We ran r²SCAN on TiNbAl3Pt3 in Pmm2 and found that its mean bond length at the Ti site for 12-fold coordination is 2.793 angstrom. When Ta3TiCu6Ga2 in Cm is calculated with r²SCAN, the mean bond length at the Ti site for 12-fold coordination is 2.716 angstrom and the mean bond length at the Ta site for 12-fold coordination is 2.724 angstrom.